{"formula": "TlBiTe2", "sg": "R-3m, rhombohedral", "case": "Cd_Tl defect, 1-in-7 replacement", "xc": "PBE", "calculated width of the largest electronic gap close to EF [eV]": 0.383, "calculated HOMO-LUMO energy gap ΔEHL [eV]": 0.000}
{"formula": "FePt2Ni4 (11-20) surface", "sg": "R-3m, rhombohedral", "case": "d_slab = 4.0 Å", "xc": "PBE", "total magnetic moment per atom [μB per atom]": 1.00}
{"formula": "SnTiO4", "sg": "P312, trigonal", "xc": "WC", "remark": "doubtful: it includes the strain energy of another functional's geometry", "formation energy [eV/atom]": -2.14}
{"formula": "LiMnVO4", "sg": "Cmcm, orthorhombic", "xc": "LDA", "remark": "not the ground state; doubtful: it includes the strain energy of another functional's geometry", "formation energy [eV/atom]": -2.47}
{"formula": "C15 ZrW2", "case": "neutral Vac_W defect, 24 atoms/cell", "xc": "BLYP", "D(E) averaged from about 0.4 eV below to about 0.4 eV above EF [states/eV per atom]": 0.768}
{"formula": "CoCuAl2", "sg": "Cmmm", "case": "(010) surface, 9.8 Å film", "xc": "PBE", "remark": "doubtful: it includes the strain energy of another functional's geometry", "surface energy per unit area [J m-2]": 1.88}
{"formula": "AlBN2 (010) surface", "sg": "Pmc21, orthorhombic", "case": "d_slab = 15.1 Å", "xc": "r2SCAN", "calculated Eg [eV]": 2.54}
{"formula": "Nb2MnCoSb2", "sg": "R3m", "case": "neutral Nb vacancy (10-fold site), 24-atom cell", "xc": "PBEsol+U", "remark": "doubtful", "net spin magnetisation per cell [μB]": 4.999, "largest atomic spin magnetic moment [μB]": 3.202}
{"formula": "LiTi3S6", "sg": "P-3m1, trigonal", "case": "neutral Li_S defect (site 3 of 3), 40-atom supercell, referenced to the pure elements", "xc": "PBEsol", "remark": "doubtful: it includes the strain energy of another functional's geometry", "energy of formation [eV]": 3.92}
{"formula": "Cu2NI (100) surface", "sg": "C2, monoclinic", "case": "d_slab = 4.7 Å", "xc": "PBE+D4", "calculated min. direct gap [eV]": 0.470}
{"formula": "ordered Cd0.5Zn0.5Te (11-20) surface", "sg": "R3m, rhombohedral", "case": "d_slab = 6.8 Å", "xc": "PET-OMAD-S (machine-learned potential)", "surface energy per unit area [J m-2]": 0.28}
{"formula": "MoRe", "sg": "R-3m, rhombohedral", "case": "neutral Re_Mo defect, 32 atoms/cell", "xc": "PBE", "D(E) averaged from about 0.4 eV below to about 0.4 eV above EF [states/eV per atom]": 0.963}